PBEsol (partly with r2SCAN force constants) + T-matrix and Boltzmann transport gives Au_Al in w-AlN (charge state -2, free-carrier scattering neglected, defect concentration 1 × 10²⁰ cm⁻³, directionally averaged) (remark: the same calculation in r2SCAN missed its lab check on dopants that give free carriers; may not be converged in the phonon mesh; from a small supercell, whose images affect the defect strongly; rough, as an atom is too loosely held to be harmonic) a lattice thermal conductivity at room temperature with defect scattering from the mass difference only of 111 W/(m K).

PBEsol on rescaled r2SCAN geometries gives an unsupported (100) film with a thickness of 2.96 nm, made of TiN [Fm-3m, #225] (d = 14 ML, current parallel to [011], T = 300 K) (remark: not checked against measurements) a Sharvin conductance per unit width with E_F shifted by -0.2 eV of 43.3 G₀/nm, a Sharvin conductance per unit width with E_F shifted by -0.1 eV of 44.2 G₀/nm, a Sharvin conductance per unit width with E_F shifted by +0.1 eV of 47.8 G₀/nm and a Sharvin conductance per unit width with E_F shifted by +0.2 eV of 49.4 G₀/nm.